Computed values

With r2SCAN+DMFT at 600 K with no U on the anions, paramagnetic, at long wavelengths, we obtain for KMn2(PO4)3 (R-3c) (double counting: following, kelvin: 600, wavelength: 633) a long-wave refractive index by DMFT of 1.94.